Relaxed structures from a DFT study of these cases:
- interstitial F in CuAl2 (I4/mcm)
- interstitial F next to a vacancy of Cu in CuAl2 (I4/mcm)
- interstitial F next to a vacancy of Al in CuAl2 (I4/mcm)

They can include metastable forms and reference structures, such as a clean host or a free molecule. Learned potentials proposed many of the starting structures, and made any amorphous part.

A periodic cell (Al128Cu63F), relaxed in r2SCAN:
192
Lattice="-12.0028 0 -9.6007 0 12.0028 -9.6007 12.0028 0 -9.6007" pbc="T T T"
Al 0.952 8.053 -23.997
Al -0.956 9.97 -24.019
Al -3.957 11.049 -24.002
Al 2.033 11.051 -24.013
Cu 0.003 6.005 -22.801
Cu -2.99 9.002 -22.807
Cu 2.997 9.014 -22.798
Cu -5.991 11.999 -22.786
Al 2.039 6.969 -21.601
Al -0.955 8.044 -21.604
Al 5.035 8.042 -21.597
Al -5.01 9.945 -21.595
Al 0.95 9.962 -21.607
Al 6.948 9.96 -21.6
Al -2.046 11.051 -21.61
Al 3.944 11.055 -21.594
Al -7.761 10.753 -21.521
Cu 0.006 6.004 -20.403
Cu -2.996 8.997 -20.403
Cu 2.994 9.008 -20.405
Al -0.997 3.996 -19.208
Al -3.952 5.044 -19.197
Al 2.055 5.058 -19.191
Al -2.042 6.955 -19.2
Al 3.96 6.97 -19.197
Al -5.011 8.008 -19.188
Al 0.953 8.05 -19.206
Al 6.947 8.053 -19.197
Al -0.964 9.964 -19.212
Al 5.036 9.964 -19.2
Al -3.945 11.042 -19.187
Al 8.03 11.038 -19.201
Al 2.035 11.05 -19.208
Al 0.98 2.211 -19.107
Al -6.898 9.901 -19.092
Al -9.83 10.993 -19.125
Cu 0.019 0.016 -18.072
Cu -3.005 3 -18.006
Cu 3.034 3.024 -17.982
Cu -5.996 5.987 -17.992
Cu 0.004 6.007 -18.001
Cu 6.003 6.014 -17.997
Cu -8.988 8.96 -17.97
Cu -2.994 8.996 -18.001
Cu 2.996 9.006 -18.008
Cu 8.993 9.003 -17.999
Al 0.937 9.954 -16.852
Al 2.046 0.97 -16.791
Al -0.952 2.044 -16.822
Al 5.049 2.045 -16.79
Al -5.041 3.956 -16.802
Al 0.966 3.97 -16.781
Al -2.047 5.049 -16.806
Al 3.957 5.062 -16.789
Al -9.956 6.944 -16.78
Al -3.957 6.95 -16.8
Al 2.044 6.97 -16.803
Al 8.043 6.964 -16.799
Al -6.947 8.033 -16.78
Al -0.963 8.04 -16.806
Al 5.038 8.052 -16.802
Al 11.048 8.057 -16.805
Al -11.05 9.964 -16.812
Al -5.041 9.956 -16.796
Al 6.955 9.968 -16.8
Al -2.048 11.044 -16.807
Al -8.052 11.051 -16.792
Al 3.94 11.062 -16.833
Al 9.968 11.056 -16.823
Cu -0.003 0.006 -15.627
Cu -2.996 3 -15.609
Cu 3.004 3.011 -15.587
Cu -6.001 5.996 -15.596
Cu -0.001 6 -15.602
Cu 6 6.001 -15.603
Cu -9.006 9.005 -15.587
Cu -3.009 8.994 -15.606
Cu 3.001 9.029 -15.601
Cu 9.006 9.012 -15.607
Cu -6.015 11.998 -15.594
Al -2.042 0.952 -14.419
Al 3.943 0.959 -14.397
Al -5.028 2.049 -14.398
Al 0.959 2.04 -14.404
Al 6.935 2.041 -14.414
Al -6.944 3.977 -14.398
Al -0.955 3.951 -14.403
Al 5.037 3.965 -14.396
Al -3.957 5.039 -14.398
Al 2.049 5.047 -14.391
Al -9.962 5.072 -14.41
Al 8.042 5.059 -14.41
Al -2.053 6.942 -14.407
Al -8.041 6.967 -14.394
Al 3.961 6.956 -14.404
Al 9.957 6.964 -14.403
Al -5.053 8.036 -14.403
Al 0.951 8.024 -14.4
Al 6.981 8.027 -14.408
Al -0.991 9.924 -14.41
Al 5.095 9.911 -14.44
Al -6.961 9.954 -14.394
Al 1.794 10.839 -14.395
Al -3.985 11.028 -14.404
Cu -0.003 0 -13.214
Cu 5.979 -0.001 -13.2
Cu -2.994 2.996 -13.205
Cu 2.998 3.001 -13.194
Cu 8.96 3.009 -13.224
Cu -8.989 3.094 -13.188
Cu -5.997 6.008 -13.195
Cu -0.002 5.987 -13.2
Cu 6.003 5.997 -13.201
Cu -3.03 8.973 -13.207
Cu 3.02 8.978 -13.193
Cu -0.143 11.969 -13.211
Al -3.955 0.961 -11.998
Al 2.036 0.96 -12.006
Al 8.025 0.965 -12.012
Al -0.957 2.04 -12.011
Al 5.037 2.044 -11.998
Al -6.947 2.082 -11.953
Al -11.021 3.952 -11.99
Al -5.034 3.965 -11.995
Al 0.957 3.955 -11.997
Al 6.947 3.955 -12.008
Al -2.044 5.041 -12.004
Al 3.959 5.039 -11.994
Al 9.962 5.045 -12.01
Al -8.037 5.077 -11.98
Al -3.958 6.942 -11.999
Al 2.042 6.936 -11.996
Al 8.055 6.95 -12.006
Al -0.996 8.011 -12.001
Al 5.075 8.01 -11.989
Al 0.949 9.826 -11.996
Al -2.129 11.01 -12.009
Cu -5.987 0 -10.777
Cu -0.006 0.001 -10.814
Cu 5.994 0.001 -10.805
Cu -8.986 3.013 -10.794
Cu -2.994 3 -10.802
Cu 2.998 3 -10.8
Cu 8.995 2.998 -10.814
Cu -5.997 6.014 -10.793
Cu -0.001 5.996 -10.793
Cu 6.011 5.989 -10.796
Cu -3.024 8.986 -10.798
Cu 3.02 8.952 -10.774
Al -8.047 0.974 -9.588
Al -2.045 0.958 -9.611
Al 3.952 0.96 -9.601
Al 9.913 0.96 -9.604
Al -5.043 2.044 -9.599
Al 0.953 2.044 -9.615
Al 6.953 2.043 -9.607
Al -6.947 3.973 -9.589
Al -0.955 3.955 -9.598
Al 5.039 3.956 -9.599
Al -3.958 5.047 -9.604
Al 2.037 5.035 -9.598
Al 3.967 6.92 -9.577
Al -2.046 6.955 -9.596
Al 0.959 8.039 -9.585
Al -0.982 9.938 -9.606
Cu -5.998 0.003 -8.386
Cu -0.014 0.006 -8.413
Cu 5.998 0.002 -8.405
Cu -3.002 3.004 -8.407
Cu 2.991 3.004 -8.399
Cu -0.002 5.998 -8.394
Al -3.962 0.952 -7.2
Al 2.028 0.962 -7.238
Al 8.039 0.951 -7.2
Al -0.967 2.046 -7.204
Al 5.044 2.057 -7.242
Al -5.056 3.964 -7.213
Al 0.951 3.96 -7.195
Al 3.957 5.032 -7.194
Al -2.058 5.056 -7.208
Cu -0.003 0.021 -6.002
Cu 5.975 0 -5.996
Cu -3.027 3.009 -6.019
Cu 2.969 2.987 -5.984
Cu -0.008 6.016 -6.002
Al -2.107 0.95 -4.839
Al 4.155 1.19 -4.786
Al 0.875 2.111 -4.787
Al -1.012 4.004 -4.819
F 2.885 0.098 -4.062
Al -1.001 2.118 -2.493
Al 0.186 0.088 -1.287
